HSE06 gives a Cl–Sr defect pair ($\mathrm{Cl_{O}}$–$\mathrm{Sr_{Zr}}$) in monoclinic zirconium(IV) oxide in #14 (charge -2, spin 1/2, on the O site with 3 Zr at a mean 2.09 Å, about C1 symmetry, nucleus: Zr with 6 O at 2.03 to 2.30 Å and 1 Cl at 2.49 Å, with the most spin) (remark: hardly checked against measurements for such a metal; much of the isotropic part may be the PAW potential's error; the isotropic part is numerically unsure by about 3 MHz; the orbital term is left out, and may be large; the isotropic part lacks core polarization) a principal ⁹¹Zr hyperfine value (smallest in size) of 36.9 MHz, a principal ⁹¹Zr hyperfine value (middle in size) of 55.6 MHz and a principal ⁹¹Zr hyperfine value (largest in size) of 76.4 MHz.